DFT results

At the DFT (r2SCAN) level, a neutral vacant Sc site (Vac$_{\mathrm{Sc}}$) in In$_2$Pd$_5$Sc (space group I4/mmm, No. 139) (periodic cell with 32 atoms) shows a mean density of states in a window of roughly ±0.4 eV centred on E$_F$ of 0.394 states/eV per atom. At the HISS level, the Rh$_2$TaMg (100) surface (space group I4/mmm, No. 139) (6.3-Å-thick slab) shows an E$_{vac}$ − E$_F$ of 4.45 eV.